Calculated properties

Formula & Symmetry & System & Functional & V0 (PBEsol) [Å^3/atom] & PBEsol formation enthalpy ΔHf at 0 K [eV atom⁻¹] \\
\hline
NaCaScF6 & #143 & compare: mixture & PBEsol & 11.13 & -3.664 \\
BaAgH & #63 & compare: mixture & PBEsol & 23.04 & -0.321 \\